Calculated properties

Crystal, Space group, System, Method, Remark, Result, measured
GeSi3O8, C2, "+4.5% biaxial strain in the (001) plane, other dimensions held", HSE06@PBE, -, theoretical band gap 6.26 eV, -
MoW3O12, P4/mmm, -2% uniaxial strain along [100], PET-MAD-S 1.6 (machine-learned potential), -, "energy relative to the unstrained cell 10.26 meV/atom; uniaxial stress, positive in tension -12.66 GPa", -
wurtzite CdSe, P6_3mc, "+2% uniaxial strain along [0001], other dimensions held", WC, -, theoretical band gap 0.44 eV, "unstrained CdSe (wurtzite, P63mc): band gap = 1.73 eV"
ZrS3, P21/m, -, PBE+D3(BJ), -, volume 20.2 Å³ per atom, -
HfSrO3, P4/mbm, -, PBEsol, -, energy of formation -3.50 eV per atom, HfSrO3 (Pnma): formation enthalpy = -426.26 kcal/mol (298 K)
MgPbSeTe, R3m, -, PBE, -, volume 28.2 Å³ per atom, -
WSnO5, Pmc2_1, "+3% biaxial strain in the (100) plane, other dimensions held", PBEsol, doubtful, shortest distance from O to its first shell of neighbours 1.744 Å, -
CdSnCs2I6, P4/m, +1.5% biaxial strain in the (100) plane, PBE, doubtful, mean electron mass 0.37 electron masses, -